DFT results

Q: What does r2SCAN give for triclinic AgAl7 [P-1, No. 2]?
A: The resistivity at 300 K is 6.2 μΩ cm.

Task: estimate the N12 result for cubic CuGaSn [F-43m, No. 216].
Answer: formation energy -0.06 eV per atom